compound	case	theory	remark	result
a-Al2O3 (7.2 OH/nm²)	reaction O-[C3H7Cl2Si]* + MoO2Cl2 → O-MoOCl2(O[C3H7Cl2Si])* at a full inhibitor layer of trichloro(propyl)silane (bound by Si(nPr)Cl3 + H* → SiC3H7Cl2* + HCl; 2.7 per nm²), slab cell with a surface area of 1.11 nm²	r2SCAN+rVV10	an unconfirmed saddle; one patch of a glass that a learned potential made; the slab has a lower form	shorter of the two reacting Si-O distances at the TS 1.70 angstrom; longer of the two Si-O distances involved in the reaction at the transition state 2.19 angstrom; dTS(Mo–O), reacting atoms 1.92 angstrom
a-SiO2 (4.1 OH/nm²)	reaction O-[C3H9Si]* + Ir(acac)3 → O-Ir(acac)2* + [C3H9Si]acac (Ir(acac)3 = tris(acetylacetonato)iridium) at a full inhibitor layer of (dimethylamino)trimethylsilane (bound by SiMe3(NMe2) + H* → SiC3H9* + C2H7N; 2.8 per nm²), less one molecule per cell,, slab cell with a surface area of 1.45 nm²	r2SCAN+rVV10	one patch of a glass that a learned potential made; the slab has a lower form	shorter of the two reacting Si-O distances at the TS 1.94 angstrom; longer of the two Si-O distances involved in the reaction at the transition state 2.12 angstrom; shortest reacting Ir–O distance at the TS (of 3) 2.04 angstrom; reacting Ir-O distance at the transition state, longest of 3 3.82 angstrom
a-HfO2 (6.7 OH/nm²)	reaction O-[C5H13O2Si]* + MoO2Cl2 → O-MoOCl2(O[C5H13O2Si])* at a full inhibitor layer of trimethoxy(propyl)silane (bound by Si(nPr)(OMe)3 + H* → SiC5H13O2* + CH4O; 2.5 per nm²), slab cell with a surface area of 1.19 nm²	r2SCAN+rVV10	an unconfirmed saddle; one patch of a glass that a learned potential made	shorter of the two reacting Si-O distances at the TS 1.84 angstrom; longer of the two Si-O distances involved in the reaction at the transition state 1.87 angstrom; dTS(Mo–O), reacting atoms 1.94 angstrom